First-principles data

Q: What does DFT (r2SCAN) give for an O atom (bonded to 4 Zn; 3.91 Å from the defect) at interstitial H (charge -1; as a hydroxyl; nearest metals Ga at 2.4 Å, Zn at 2.6 Å, In at 2.8 Å, Ga at 3.1 Å and Zn at 3.3 Å) in amorphous InGaZnO4 (remark: such values missed their lab check; a learned potential made the glass; metals trap two of the electrons, and in HSE06 such forms are almost never as stable as charge +1; includes a lasting rearrangement of the glass)?
A: The quadrupole coupling C_Q of ¹⁷O is -1.76 MHz and the field-gradient asymmetry η is 0.24.